Ra₂EuTeO₆ in Fm3̄m
functional: DFT-r2SCAN
μ_0M_s: 0.50 T
DOS spin polarization at EF: 88 %

Ba₂RhAg in Amm2
functional: DFT-r2SCAN
ΔEf: -0.20 eV per atom